When Y3Au (#62) is calculated with DFT-r2SCAN, the total magnetic moment per atom is 0.12 μ_B/atom.